Relaxed structures from a DFT study of the step O-AlCl2* + H2O → O-AlCl(OH)* + HCl (earlier: AlCl3 monomer binds at O-H and loses Cl as HCl) on amorphous InGaZnO4 with 6.9 OH per nm²

They can include metastable forms, forms that only their symmetry keeps from distorting, and reference structures, such as a clean host or a free molecule. Many lattices were held, and may come from another functional. Learned potentials proposed many of the starting structures, and made any amorphous part.

A slab (1 Al, 1 Cl, 12 Ga, 14 H, 12 In, 56 O and 12 Zn atoms), relaxed in r2SCAN+rVV10 with the first 49 atoms held:
108
Lattice="10.829 0 0 0.3179 10.7511 0 0 0 24" pbc="T T F"
H 6.159 1.301 4.788
H 9.985 6.903 4.75
O 6.706 1.677 5.482
H 1.831 8.44 5.487
O 10.09 6.826 5.7
O 8.868 9.608 5.8
H 6.772 5.285 5.884
O 2.513 8.651 6.131
H 3.297 10.146 6.311
O 6.423 4.947 6.713
Zn 3.717 7.121 6.652
Zn 6.086 3.032 6.78
O 2.601 5.678 6.766
Zn 0.766 6.134 6.838
Ga 9.493 8.29 6.821
In 7.698 0.346 6.874
O 3.888 10.652 6.912
O 5.386 7.717 7.192
O 0.259 7.92 7.801
O 4.489 2.702 7.864
Ga 4.83 9.322 7.923
O 7.258 2.042 8.019
O 1.716 3.176 7.993
Zn 1.709 9.127 7.986
H 9.552 5.044 8.146
O 6.345 10.305 8.126
In 2.622 1.39 8.152
O 10.501 5.272 8.197
O 8.415 7.617 8.2
In 3.377 4.463 8.328
In 6.727 6.307 8.395
O 9.246 10.389 8.537
O 0.994 0.127 8.631
O 3.435 8.629 8.993
In 5.629 1.426 9.35
O 4.987 5.459 9.332
Ga 10.218 0.599 9.431
O 8.09 4.944 9.369
O 9.913 2.411 9.484
Zn 8.079 2.971 9.499
In 7.68 9.351 9.533
In 0.573 3.853 9.64
In 10.23 7.105 9.588
O 3.678 0.929 9.87
O 2.184 5.177 9.933
Zn 4.381 7.154 10.131
O 6.287 7.765 10.135
O 6.467 2.804 10.714
Zn 2.419 8.977 10.718
O 0.557 8.536 10.596
O 6.564 0.066 10.736
O 1.526 2.35 10.967
Zn 5.667 4.572 11.038
O 10.418 5.535 10.956
Ga 8.689 4.983 11.187
O 8.764 8.303 11.22
O 9.966 0.353 11.289
Ga 2.898 1.208 11.62
O 3.291 7.341 11.629
Ga 7.102 7.54 11.823
Ga 10.289 9.332 11.852
O 8.912 3.31 11.951
In 2.271 5.453 12.016
O 7.181 5.71 11.971
O 3.005 10.14 12.099
In 10.742 2.17 12.313
In 6.544 1.267 12.365
O 4.24 4.643 12.405
O 4.426 1.679 12.645
Zn 4.12 8.594 12.886
O 6.018 8.436 12.981
O 0.965 4.097 13.287
O 1.207 6.701 13.418
O 1.549 1.336 13.451
Ga 4.745 3.284 13.508
O 10.792 9.572 13.596
O 6.583 2.982 13.742
O 7.391 0.028 13.824
Ga 8.362 3.457 13.752
H 1.801 7.325 13.904
Zn 1.905 10.191 13.895
O 9.57 2.128 14.224
O 9.144 5.038 14.256
O 2.905 8.518 14.409
Ga 6.882 9.241 14.421
Zn 9.183 0.262 14.491
Ga 0.232 5.48 14.476
O 8.283 8.093 14.696
In 1.655 2.768 14.91
O 3.761 3.209 15.111
H 3.425 8.594 15.219
Zn 10.244 8.556 15.249
Ga 8.504 6.393 15.394
O 5.521 9.437 15.629
H 3.839 4.003 15.656
H 10.271 2.236 15.841
O 1.359 4.68 15.837
O 10.329 6.73 15.752
O 1.919 0.106 15.937
O 10.235 10.268 16.133
O 7.153 5.676 16.332
H 5.743 10.092 16.298
H 3.015 10.472 16.35
O 0.238 2.096 16.408
H 0.965 4.741 16.715
H 6.652 6.344 16.81
Al 0.41 0.364 16.864
Cl 0.762 0.045 18.918

A slab (1 Al, 1 Cl, 12 Ga, 14 H, 12 In, 56 O and 12 Zn atoms), relaxed in rev-vdW-DF2 with the first 49 atoms held:
108
Lattice="10.829 0 0 0.3179 10.7511 0 0 0 24" pbc="T T F"
H 6.159 1.301 4.788
H 9.985 6.903 4.75
O 6.706 1.677 5.482
H 1.831 8.44 5.487
O 10.09 6.826 5.7
O 8.868 9.608 5.8
H 6.772 5.285 5.884
O 2.513 8.651 6.131
H 3.297 10.146 6.311
O 6.423 4.947 6.713
Zn 3.717 7.121 6.652
Zn 6.086 3.032 6.78
O 2.601 5.678 6.766
Zn 0.766 6.134 6.838
Ga 9.493 8.29 6.821
In 7.698 0.346 6.874
O 3.888 10.652 6.912
O 5.386 7.717 7.192
O 0.259 7.92 7.801
O 4.489 2.702 7.864
Ga 4.83 9.322 7.923
O 7.258 2.042 8.019
O 1.716 3.176 7.993
Zn 1.709 9.127 7.986
H 9.552 5.044 8.146
O 6.345 10.305 8.126
In 2.622 1.39 8.152
O 10.501 5.272 8.197
O 8.415 7.617 8.2
In 3.377 4.463 8.328
In 6.727 6.307 8.395
O 9.246 10.389 8.537
O 0.994 0.127 8.631
O 3.435 8.629 8.993
In 5.629 1.426 9.35
O 4.987 5.459 9.332
Ga 10.218 0.599 9.431
O 8.09 4.944 9.369
O 9.913 2.411 9.484
Zn 8.079 2.971 9.499
In 7.68 9.351 9.533
In 0.573 3.853 9.64
In 10.23 7.105 9.588
O 3.678 0.929 9.87
O 2.184 5.177 9.933
Zn 4.381 7.154 10.131
O 6.287 7.765 10.135
O 6.467 2.804 10.714
Zn 2.419 8.977 10.718
O 0.546 8.54 10.625
O 6.533 0.049 10.761
O 1.531 2.365 11.016
O 10.429 5.535 10.98
Zn 5.643 4.565 11.072
Ga 8.686 4.984 11.207
O 9.957 0.361 11.31
O 8.757 8.304 11.25
Ga 2.912 1.206 11.639
O 3.287 7.332 11.642
Ga 7.089 7.544 11.848
Ga 10.287 9.338 11.908
O 8.91 3.314 12.007
In 2.241 5.445 12.048
O 7.168 5.703 12.002
O 2.982 10.138 12.126
In 6.553 1.258 12.4
In 10.744 2.167 12.373
O 4.231 4.649 12.457
O 4.429 1.67 12.691
Zn 4.113 8.59 12.907
O 6.015 8.418 13.049
O 0.959 4.104 13.361
O 1.548 1.336 13.531
O 1.2 6.726 13.473
Ga 4.734 3.283 13.571
O 10.76 9.582 13.676
O 6.581 2.972 13.795
Ga 8.358 3.485 13.82
O 7.366 0.011 13.895
H 1.823 7.333 13.97
Zn 1.884 10.191 13.979
O 9.569 2.15 14.312
O 9.128 5.073 14.35
O 2.919 8.528 14.464
Ga 6.849 9.223 14.523
Zn 9.139 0.288 14.602
Ga 0.239 5.503 14.562
O 8.254 8.095 14.885
In 1.657 2.77 15.003
O 3.787 3.192 15.207
H 3.473 8.626 15.264
Zn 10.228 8.571 15.373
Ga 8.496 6.381 15.566
H 3.864 4.005 15.744
O 5.464 9.433 15.724
H 10.252 2.267 15.925
O 1.407 4.71 15.924
O 10.344 6.735 15.879
O 1.914 0.127 16.05
O 10.214 10.295 16.244
H 5.723 10.038 16.44
O 0.216 2.139 16.52
O 7.192 5.609 16.549
H 3.029 10.502 16.459
H 0.999 4.756 16.808
Al 0.399 0.395 16.989
H 6.708 6.264 17.08
Cl 0.733 0.072 19.059

A slab (1 Al, 1 Cl, 12 Ga, 14 H, 12 In, 56 O and 12 Zn atoms), relaxed in PBEsol with the first 49 atoms held:
108
Lattice="10.829 0 0 0.3179 10.7511 0 0 0 24" pbc="T T F"
H 6.159 1.301 4.788
H 9.985 6.903 4.75
O 6.706 1.677 5.482
H 1.831 8.44 5.487
O 10.09 6.826 5.7
O 8.868 9.608 5.8
H 6.772 5.285 5.884
O 2.513 8.651 6.131
H 3.297 10.146 6.311
O 6.423 4.947 6.713
Zn 3.717 7.121 6.652
Zn 6.086 3.032 6.78
O 2.601 5.678 6.766
Zn 0.766 6.134 6.838
Ga 9.493 8.29 6.821
In 7.698 0.346 6.874
O 3.888 10.652 6.912
O 5.386 7.717 7.192
O 0.259 7.92 7.801
O 4.489 2.702 7.864
Ga 4.83 9.322 7.923
O 7.258 2.042 8.019
O 1.716 3.176 7.993
Zn 1.709 9.127 7.986
H 9.552 5.044 8.146
O 6.345 10.305 8.126
In 2.622 1.39 8.152
O 10.501 5.272 8.197
O 8.415 7.617 8.2
In 3.377 4.463 8.328
In 6.727 6.307 8.395
O 9.246 10.389 8.537
O 0.994 0.127 8.631
O 3.435 8.629 8.993
In 5.629 1.426 9.35
O 4.987 5.459 9.332
Ga 10.218 0.599 9.431
O 8.09 4.944 9.369
O 9.913 2.411 9.484
Zn 8.079 2.971 9.499
In 7.68 9.351 9.533
In 0.573 3.853 9.64
In 10.23 7.105 9.588
O 3.678 0.929 9.87
O 2.184 5.177 9.933
Zn 4.381 7.154 10.131
O 6.287 7.765 10.135
O 6.467 2.804 10.714
Zn 2.419 8.977 10.718
O 0.555 8.534 10.608
O 6.551 0.063 10.742
O 1.521 2.349 10.988
Zn 5.678 4.574 11.044
O 10.429 5.54 10.959
Ga 8.7 4.983 11.182
O 8.765 8.305 11.223
O 9.964 0.353 11.291
Ga 2.895 1.201 11.627
O 3.282 7.335 11.618
Ga 7.104 7.531 11.821
Ga 10.294 9.337 11.865
O 8.928 3.323 11.968
In 2.276 5.439 12.027
O 7.193 5.701 11.98
O 2.99 10.136 12.104
In 10.743 2.154 12.337
In 6.524 1.247 12.383
O 4.257 4.654 12.41
O 4.418 1.675 12.66
Zn 4.118 8.594 12.856
O 6.009 8.397 12.99
O 0.959 4.091 13.317
O 1.561 1.318 13.474
Ga 4.746 3.287 13.507
O 1.303 6.674 13.499
O 10.766 9.572 13.623
O 6.582 2.967 13.745
Ga 8.355 3.47 13.758
Zn 1.885 10.174 13.942
O 7.619 10.747 13.885
H 1.92 7.305 13.984
O 9.519 2.087 14.216
O 9.154 5.007 14.354
O 2.961 8.539 14.42
Zn 9.091 0.234 14.522
Ga 0.269 5.48 14.536
Ga 6.845 9.171 14.463
O 8.263 8.052 14.753
In 1.684 2.769 14.92
O 3.786 3.218 15.126
H 3.585 8.669 15.17
Zn 10.21 8.559 15.282
Ga 8.522 6.367 15.491
H 10.247 2.197 15.609
H 3.818 4.048 15.641
O 5.469 9.28 15.671
O 10.355 6.739 15.789
O 1.412 4.673 15.891
O 1.84 0.057 15.985
O 10.134 10.264 16.167
O 0.167 2.117 16.304
H 5.637 9.983 16.322
O 7.226 5.691 16.525
H 2.862 10.328 16.452
H 0.97 4.657 16.76
Al 0.311 0.41 16.864
H 6.712 6.403 16.942
Cl 0.622 0.204 18.947
